First-principles data

| formula | space group | system | functional | magnetic moment [μB per atom] |
|---|---|---|---|---|
| bismuth ruthenium iron oxide Bi2RuFeO6 | #146 | ε_[0001] = +3.6%, uniaxial | DFT-PBEsol | 0.4 |